DFT results

Formula & Case & Theory & Length of the H–N bond that is cleaved in the reaction [Å] & MBO(H–N) for the bond broken during the reaction & d(Ru–H) for the bond formed by the reaction [Å] & Mayer bond order of the Ru–H bond formed in the reaction & d(Ru–N) for the bond formed by the reaction [Å] & Mayer bond order of the Ru–N bond formed in the reaction \\
\hline
reactant complex of the gas-phase reaction Ru(C2H5)Cp(CO) + Si(NH2)(OSiH3)3 → RuH(NHSi(OSiH3)3)(C2H5)Cp(CO) & singlet; second reactant: a molecular model of an amino group on oxide; surface modeled: silicon oxynitride & ωB97X-D3(BJ) & 1.02 & 0.89 & 2.64 & 0.03 & 2.17 & 0.42 \\